At the PET-MAD-S 1.6+D3(BJ) (machine-learned potential) level, In2Al4P3Sb3 (P-4m2) shows an E_form of -0.33 eV/atom.
According to DFT (r2SCAN), CsOsBr6 (R-3m) has an E_form of -0.86 eV/atom.
At the rSCAN level, Ca2Sn2SeS3 (I4/mmm) (remark: doubtful: it includes the strain energy of another functional's geometry) shows an E_form of -1.41 eV/atom.
At the DFT (r2SCAN) level, Ga5RhU (#123) shows an E_form of -0.48 eV/atom.
At the DFT (PBEsol) level, O8SiZr3 (#121) shows an E_form of -3.34 eV/atom.
At the MACE-MPA-0 (machine-learned potential) level, Cr2TaNbC4 (P2/m) shows an E_form of -0.22 eV/atom.
According to DFT (r2SCAN), Zr2CoZn (P4/mmm) (remark: not the ground state; doubtful) has an E_form of -0.21 eV/atom.
At the MS2 level, Bi2FeNiZr4 (#6) (remark: doubtful: it includes the strain energy of another functional's geometry) shows an E_form of -0.35 eV/atom.
According to MACE-MPA-0 (machine-learned potential), KLaO6Zr2 (#38) has an E_form of -3.30 eV/atom.
According to DFT (r2SCAN), iron digermanide (FeGe2) (#12) (remark: doubtful) has an E_form of 0.14 eV/atom.
At the LAK level, HgScAu (Cmcm) (remark: doubtful: it includes the strain energy of another functional's geometry) shows an E_form of -0.32 eV/atom.
According to AM05, Cu4In3Ni4Pd (#156) (remark: doubtful: it includes the strain energy of another functional's geometry) has an E_form of -0.01 eV/atom.
At the DFT (PBEsol) level, AsCsI6Li2 (#148) shows an E_form of -1.08 eV/atom.
At the DFT-LDA level, Ag4Ba2InSi3 (#115) shows an E_form of -0.27 eV/atom.
According to MS-PBEl, B2GeNb4Se (#187) (remark: doubtful: it includes the strain energy of another functional's geometry) has an E_form of -0.64 eV/atom.
According to DFT-LDA, Al4CuIr3 (#139) (I4/mmm-ordered, unlike-pair fraction 50%) (remark: doubtful: it includes the strain energy of another functional's geometry) has an E_form of -0.83 eV/atom.
According to hybrid DFT (HSE06), CsF6KS (#149) has an E_form of -2.07 eV/atom.
At the PBEsol+SOC level, Al5GeRu4 (#65) (remark: doubtful: it includes the strain energy of another functional's geometry) shows an E_form of -0.60 eV/atom.
According to MS-PBEl, Ca2FO3Sc (#129) has an E_form of -3.22 eV/atom.
According to DFT-LDA, CoFeMnPt (#119) (remark: not the ground state; doubtful: it includes the strain energy of another functional's geometry) has an E_form of -0.01 eV/atom.
At the BEEF-vdW level, CaLa2O4 (#227) shows an E_form of -3.28 eV/atom.
According to PET-MAD-S 1.6 (machine-learned potential), Li2S4SiZn (#82) has an E_form of -1.21 eV/atom.
According to OFR2, Cu6O8Zn (#225) (remark: doubtful: it includes the strain energy of another functional's geometry) has an E_form of -0.76 eV/atom.
According to hybrid DFT (HSE06), Br4Cl2LiRbTe (#5) has an E_form of -1.12 eV/atom.